r2SCAN predicts that RbBi2F8 (C2/m) has an unscreened free-electron (Drude) plasma energy of 1.69 eV, a minimum principal-axis bare plasma energy ħω_p,min of 0.99 eV, an energy of the lowest-lying plasmon of 1.37 eV, an interband threshold energy Eib of 3.85 eV, an extent of the optically clear region above the plasmon energy of 2.48 eV and an opaque-surface solar absorptance α_sol of 83 %.
r2SCAN gives V₄WCr₃ (Pmmm) an unscreened free-electron (Drude) plasma energy of 5.68 eV, a minimum principal-axis bare plasma energy ħω_p,min of 4.80 eV, an energy of the lowest-lying plasmon of 10.79 eV, an opaque-surface solar absorptance α_sol of 39 %, a luminous transmittance T_lum for a 10 nm thin film of 15 % and a hyperbolic window width of 0.00 eV.
r2SCAN predicts that Mg₃Pd₃In (R3̄m) has an unscreened free-electron (Drude) plasma energy of 5.60 eV, a minimum principal-axis bare plasma energy ħω_p,min of 5.48 eV, a plasmonic quality factor −ε1/ε2 at 633 nm of 2.2, an opaque-surface solar absorptance α_sol of 26 %, a luminous transmittance T_lum for a 10 nm thin film of 52 % and a hyperbolic window width of 0.00 eV.
r2SCAN gives Sr3Pd4Al4 (Immm) an unscreened free-electron (Drude) plasma energy of 3.89 eV, a minimum principal-axis bare plasma energy ħω_p,min of 3.30 eV, an energy of the lowest-lying plasmon of 12.50 eV, a plasmonic quality factor −ε1/ε2 at 633 nm of 0.52, an opaque-surface solar absorptance α_sol of 40 % and a luminous transmittance T_lum for a 10 nm thin film of 38 %.
r2SCAN predicts that Ba₃Mg₂Ag₇ (R3̄m) has an unscreened free-electron (Drude) plasma energy of 3.39 eV, an energy of the lowest-lying plasmon of 7.96 eV, a plasmonic quality factor −ε1/ε2 at 633 nm of 1.0, an opaque-surface solar absorptance α_sol of 30 %, a luminous transmittance T_lum for a 10 nm thin film of 36 % and a hyperbolic window width of 0.00 eV.
r2SCAN gives Sr₅CaAg₂ (Immm) an unscreened free-electron (Drude) plasma energy of 2.77 eV, a minimum principal-axis bare plasma energy ħω_p,min of 2.59 eV, an energy of the lowest-lying plasmon of 4.66 eV, an extent of the optically clear region above the plasmon energy of 0.00 eV, a plasmonic quality factor −ε1/ε2 at 633 nm of 1.2 and an opaque-surface solar absorptance α_sol of 31 %.
r2SCAN predicts that Cu₃CrS₄ (I4̄2m) has an unscreened free-electron (Drude) plasma energy of 2.07 eV, a minimum principal-axis bare plasma energy ħω_p,min of 1.56 eV, an energy of the lowest-lying plasmon of 19.51 eV, an opaque-surface solar absorptance α_sol of 58 %, a luminous transmittance T_lum for a 10 nm thin film of 40 % and a hyperbolic window width of 0.00 eV.
r2SCAN predicts that MoCo₅ (P6̄2m) has an unscreened free-electron (Drude) plasma energy of 3.97 eV, a minimum principal-axis bare plasma energy ħω_p,min of 3.77 eV, an opaque-surface solar absorptance α_sol of 36 %, a luminous transmittance T_lum for a 10 nm thin film of 11 %, a hyperbolic window width of 0.00 eV and an average interband dielectric loss factor ε″ over the 800–2500 nm band of 48.
r2SCAN gives La₂GaSn (Amm2) an unscreened free-electron (Drude) plasma energy of 2.57 eV, a minimum principal-axis bare plasma energy ħω_p,min of 1.78 eV, an energy of the lowest-lying plasmon of 12.34 eV, an opaque-surface solar absorptance α_sol of 52 %, a luminous transmittance T_lum for a 10 nm thin film of 24 % and a hyperbolic window width of 0.02 eV.
r2SCAN predicts that MgCrIn₅ (P4/mmm) has an unscreened free-electron (Drude) plasma energy of 5.56 eV, a minimum principal-axis bare plasma energy ħω_p,min of 5.40 eV, an energy of the lowest-lying plasmon of 11.58 eV, a plasmonic quality factor −ε1/ε2 at 633 nm of 0.73, an opaque-surface solar absorptance α_sol of 24 % and a luminous transmittance T_lum for a 10 nm thin film of 16 %.
r2SCAN gives Sc₂CoZnC (P4/mmm) an unscreened free-electron (Drude) plasma energy of 3.26 eV, a minimum principal-axis bare plasma energy ħω_p,min of 3.10 eV, an energy of the lowest-lying plasmon of 14.72 eV, an opaque-surface solar absorptance α_sol of 49 %, a luminous transmittance T_lum for a 10 nm thin film of 29 % and a hyperbolic window width of 0.00 eV.
r2SCAN predicts that Nb2RhAu (P4/mmm) has an unscreened free-electron (Drude) plasma energy of 6.00 eV, a minimum principal-axis bare plasma energy ħω_p,min of 4.97 eV, an energy of the lowest-lying plasmon of 12.46 eV, a plasmonic quality factor −ε1/ε2 at 633 nm of 0.28, an opaque-surface solar absorptance α_sol of 34 % and a luminous transmittance T_lum for a 10 nm thin film of 18 %.